Simulation summary

A neutral H interstitial in Mg2MnB6 (space group C2/m) (27-atom cell, from the pure elements) was studied in DFT (LDA) (remark: doubtful: it includes the strain energy of another functional's geometry), where its defect formation enthalpy ΔH$_f$ equals 0.68 eV.

A neutral copper interstitial in scheelite-type KO$_4$I (relative to the pure elements, supercell of 24 atoms) was studied in DFT-PBE (remark: doubtful), where its defect formation enthalpy ΔH$_f$ equals -0.45 eV.

A neutral zinc-on-magnesium antisite defect (site 1 of 2) in Mg$_2$Zn$_5$O$_7$ (space group R3m) (relative to the pure elements, supercell of 42 atoms) was studied in DFT-PBEsol (remark: doubtful: it includes the strain energy of another functional's geometry), where its defect formation enthalpy ΔH$_f$ equals 2.24 eV.

Within DFT (r2SCAN), a neutral Pt vacancy in half-Heusler ScPtSb (space group F-43m) (24-atom cell, from the pure elements) is found to have a defect formation enthalpy ΔH$_f$ of 2.43 eV.

A neutral copper interstitial in Si$_3$CGe$_2$ (space group P3m1) (relative to the pure elements, supercell of 36 atoms) was studied in DFT-PBE (remark: doubtful: a reported test of magnetic order or of stability may not show what is said of it), where its defect formation enthalpy ΔH$_f$ equals -0.67 eV.

A neutral arsenic vacancy defect (next to 1 As, 1 Os and 2 Ru) in OsRuAs$_4$ (space group P2/m) (relative to the pure elements, supercell of 24 atoms) was studied in SCAN (remark: doubtful: it includes the strain energy of another functional's geometry), where its defect formation enthalpy ΔH$_f$ equals 3.79 eV.

Within DFT (LDA), a neutral phosphorus vacancy defect in gallium phosphide (Ga-rich environment, 32 atoms per supercell) is found to have a defect formation enthalpy ΔH$_f$ of 2.85 eV.

A neutral selenium-on-tellurium antisite defect (site 1 of 2) in Cd$_5$S$_2$SeTe$_2$ (space group Cm) (relative to the pure elements, supercell of 30 atoms) was studied in DFT-PBEsol, where its defect formation enthalpy ΔH$_f$ equals -0.51 eV.

The neutral bismuth self-interstitial in thallium bismuth selenide (space group R$\bar{3}$m) (relative to the pure elements, supercell of 28 atoms) was studied in DFT-PBE, where its defect formation enthalpy ΔH$_f$ equals 2.09 eV.

A neutral Ni vacancy in TiNi2Al (space group Fm-3m) (32-atom cell, from the pure elements) was studied in DFT-PBE, where its defect formation enthalpy ΔH$_f$ equals 1.36 eV.

A neutral tin vacancy defect in Sn$_2$SiGeO$_8$ (space group Immm) (relative to the pure elements, supercell of 24 atoms) was studied in DFT-PBE (remark: doubtful), where its defect formation enthalpy ΔH$_f$ equals 10.13 eV.

A neutral silicon vacancy defect in Si$_4$GeC$_3$ (space group P$\bar{4}$3m) (relative to the pure elements, supercell of 32 atoms) was studied in revPBE (remark: doubtful: it includes the strain energy of another functional's geometry), where its defect formation enthalpy ΔH$_f$ equals 0.79 eV.